{"compound": "unsupported 2-cation-layer ZrO₂ (110) slab cleaved from the centrosymmetric orthorhombic Pbcn phase", "system": "hkl relative to a 5.0 Å × 5.6 Å × 5.2 Å cell, unpassivated, symmetry enforced", "method": "one-shot HSE06 on r²SCAN+rVV10 orbitals and geometries", "remark": "not checked against measurements; the Pbcn crystal isn't quite a minimum; keeps its phase only while its symmetry is held; the k-mesh can miss a band edge", "depth of the bulk conduction band minimum below the mean vacuum level of the two faces [eV]": 1.10}
{"compound": "freestanding (011)-oriented HfO₂ thin film 4 cation layers thick, cut from the ferroelectric orthorhombic Pca2_1 phase", "system": "Ps along c, 1 × (OH⁻ on the + face, H⁺ on the − face) adsorbed per cell of area 37 Å²", "method": "r²SCAN+rVV10", "remark": "not checked against measurements; sensitive to the arrangement of H; the k-mesh can miss a band edge", "bulk-referenced electron affinity (positive polarization face) [eV]": 2.35, "electron affinity from the bulk CBM at the negative polar surface [eV]": 1.19}
{"compound": "freestanding (111)-oriented Hf₀.₅Zr₀.₅O₂ thin film 5 cation layers thick, cut from the ferroelectric orthorhombic Pca2_1 phase", "system": "polar axis c, Hf and Zr in alternate planes, in-plane lattice relaxed, with areas as cut, bare", "method": "one-shot HSE06 on r²SCAN+rVV10 orbitals and geometries", "remark": "not checked against measurements; the k-mesh can miss a band edge", "bulk-referenced electron affinity (positive polarization face) [eV]": 1.20, "electron affinity from the bulk CBM at the negative polar surface [eV]": 3.30}